Calculated properties

crystal; case; functional; remark; result
aqueous species CdBr(H₂O)₅⁺; distorted octahedral, singlet; ωB97M-V/SMD//B3LYP-D4 with no outer waters; -; "intrinsic atomic orbital charge on Cd 1.52 e; intrinsic atomic orbital charge on the Br ligand -0.79 e; mean intrinsic atomic orbital charge per water ligand 0.05 e; intrinsic atomic orbital charge on the most positive H 0.430 e"
m-ZrO₂; S_{O} center, charge +3, spin 1/2, on the O site with 3 Zr at a mean 2.09 Å, about C1 symmetry, nucleus: O with 4 Zr at 2.07 to 2.30 Å, 2.61 Å from the atom with the most spin; PBEsol on HSE06 geometries; this charge is never the stable one; "isotropic ¹⁷O hyperfine coupling a -4.46 MHz; axial ¹⁷O hyperfine coupling b (A∥ = a + 2b) -3.10 MHz; quadrupole coupling eQVzz/h of ¹⁷O -1.23 MHz; net spin on the atom (in its Voronoi cell) 0.020 electrons"
indium gallium oxide (amorphous, 2 In per 1 Ga); "In atom (neighbours O at 2.11, 2.12, 2.16, 2.19, 2.29 and 2.35 Å; nearest metal Ga at 3.05 Å; 2.94 Å from the defect) at interstitial H (charge +1; as a hydroxyl; nearest metals Ga at 2.4 Å, Ga at 2.4 Å, Ga at 2.4 Å, In at 2.8 Å and In at 2.9 Å)"; HSE06 ΔSCF on r2SCAN geometries; "not checked against measurements; a learned potential made the glass; without the cell's charged background, about 0.2 eV higher per unit of positive charge"; core-level In 3d binding-energy shift (relative to its element's mean in the defect-free film) 0.14 eV
a-InGaZnO (In:Ga:Zn = 2:3:1); "O atom (bonded to 3 Ga and 1 Zn; 3.61 Å from the defect) at an O vacancy with one H 2.9 Å away (charge -1; as H on metal; the missing O was bonded to 1 In and 2 Ga; the metals nearest to the vacant site are Ga at 1.4 Å, Ga at 1.6 Å, In at 2.2 Å, Ga at 2.8 Å and Ga at 3.5 Å)"; DFT (r2SCAN); "such values missed their lab check; a learned potential made the glass; metals trap two of the electrons, and in HSE06 such forms are almost never as stable as charge +1"; "quadrupole coupling C_Q of ¹⁷O 2.07 MHz; field-gradient asymmetry η 0.43"
the gas-phase protolysis WO(NH2)2Cl2 + NH3 → WO(NH2)3Cl + HCl; -; ωB97X-D3(BJ); -; "reaction entropy at 298 K and 1 bar -14.0 J/(mol K); zero-point contribution to the reaction enthalpy -9.4 kJ/mol"
monoclinic HfO₂; Ti_{Hf}–Liᵢ pair, net spin 1 μB at charge 0 and 2 μB at charge -1; HISS; "the host also self-traps holes; such values missed their lab check"; emission width at 0 K (hole capture at charge -1) 0.58 eV
GaN; Cd_{Ga}–Mg_{Ga} pair, charge -1, spin 1/2, about Cs symmetry, nucleus: N with 3 Ga at 1.90 to 1.93 Å and 1 Cd at 2.15 Å, 3.49 Å from the atom with the most spin, mean of 2 alike; DD-PBE0 on HSE06 geometries; -; "isotropic ¹⁴N hyperfine coupling a 2.40 MHz; axial ¹⁴N hyperfine coupling b (A∥ = a + 2b) 3.43 MHz; quadrupole coupling eQVzz/h of ¹⁴N -0.58 MHz; net spin on the atom (in its Voronoi cell) 0.064 electrons"
gas-phase dissociative electron attachment e⁻ + Hf(OMe)3(OSiMe3) → Hf(OMe)3 + OSiMe3⁻; -; B2GP-PLYP-D3(BJ)//ωB97X-D3(BJ); not checked against measurements; thermochemical threshold energy at 0 K 3.15 eV